Simulation summary

With DFT (PBEsol), we obtain for indium(III) hydride (P-3m1) (under 12 GPa pressure) a DOS(EF) of 0.161 states/eV per atom and an avg. Fermi velocity vF of 7.763 10⁵ m/s.
With RPBE, we obtain for PtNiSi₂ (Pmc2₁) ((001) in-plane biaxial strain of -0.75%) a DOS(EF) of 0.234 states/eV per atom.
With WC, we obtain for La₂NiZnS₆ (R-3) (under 4 GPa pressure) a DOS(EF) of 0.458 states/eV per atom.
With r2SCAN meta-GGA, we obtain for AgCuAl₂ (P2/m) ((001) in-plane biaxial strain of +2.4%) (remark: doubtful) a DOS(EF) of 0.273 states/eV per atom.
Calculations on cubic Laves phase NaAu₂ ((001) in-plane biaxial strain of -1.5%) with r2SCAN meta-GGA yield a DOS(EF) of 0.225 states/eV per atom, a total energy per atom referenced to zero strain of 2.893 meV per atom and a mean biaxial stress (tension positive) of -1.589 GPa.
With DFT (PBE), we obtain for HfVN₂ (P-3m1) a DOS(EF) of 0.457 states/eV per atom, an avg. Fermi velocity vF of 3.281 10⁵ m/s, a spin polarisation near the Fermi level of 16.51 % and a max. atomic spin moment ms of 0.963 μ_B.
Calculations on nickel sulphide (Fm-3m) ((001) in-plane biaxial strain of +0.5%) with revPBE yield a DOS(EF) of 0.740 states/eV per atom, an avg. Fermi velocity vF of 6.299 10⁵ m/s, a total energy per atom referenced to zero strain of 0.573 meV per atom and a mean biaxial stress (tension positive) of 1.073 GPa.
With DFT (PBEsol), we obtain for Hf₃NbC₄ (Pm-3m) (under 8 GPa pressure) (remark: doubtful) a DOS(EF) of 0.198 states/eV per atom.
Calculations on HfMo₃N₄ (P4/mmm) with DFT-LDA yield a DOS(EF) of 0.657 states/eV per atom.
Calculations on hafnium silicon telluride (P4/nmm) with r2SCAN meta-GGA (remark: doubtful) yield a DOS(EF) of 0.086 states/eV per atom.
With DFT-LDA, we obtain for ordered Sn₀.₅Ge₀.₅Se₂ (P-3m1) a DOS(EF) of 0.220 states/eV per atom.
Calculations on PbSn₉ (C2) (under 1 GPa pressure) with PBE+D3(BJ) yield a DOS(EF) of 0.442 states/eV per atom.
Calculations on NiCu (Cmmm) with DFT (PBE) yield a DOS(EF) of 0.788 states/eV per atom and an avg. Fermi velocity vF of 3.561 10⁵ m/s.
With DFT (PBE), we obtain for Ta₂NbC₃ (P-3m1) a DOS(EF) of 0.288 states/eV per atom.
With DFT (PBEsol), we obtain for VW (Cmmm) ((001) in-plane biaxial strain of +2%) a DOS(EF) of 0.891 states/eV per atom, an avg. Fermi velocity vF of 5.015 10⁵ m/s, a total energy per atom referenced to zero strain of 13.36 meV per atom and a mean biaxial stress (tension positive) of 7.451 GPa.
Calculations on osbornite (titanium(III) nitride) with PW91 yield a DOS(EF) of 0.425 states/eV per atom and an avg. Fermi velocity vF of 7.054 10⁵ m/s.
Calculations on CuBiH₄ (Cmmm) (under 8 GPa pressure) with r2SCAN meta-GGA yield a DOS(EF) of 0.184 states/eV per atom.
With RPBE+D3, we obtain for Cu2CdSnO4 (P-3m1) (at 20 GPa) a DOS(EF) of 0.618 states/eV per atom and a max. atomic spin moment ms of 0.005 μ_B.
Calculations on YInN2 (P4/mmm) with WC yield a DOS(EF) of 0.020 states/eV per atom.
Calculations on CuZnH₃ (Pm-3m) with DFT (PBEsol) yield a DOS(EF) of 0.227 states/eV per atom.
Calculations on ZrMoP (P-62m) (+1.6% (0001) biaxial strain, out-of-plane dimension fixed) with DFT (PBE) yield a DOS(EF) of 0.436 states/eV per atom.
Calculations on Ti4In2CO (P-3m1) with r2SCAN meta-GGA yield a DOS(EF) of 0.539 states/eV per atom.
Calculations on GaAs (P63/mmc) with DFT (PBE) yield a DOS(EF) of 0.432 states/eV per atom, an avg. Fermi velocity vF of 8.072 10⁵ m/s and an E − EZB of 334.0 meV per atom.
Calculations on NbSiC₂ (P6₃mc) (under 4 GPa pressure) with r2SCAN meta-GGA yield a DOS(EF) of 0.386 states/eV per atom.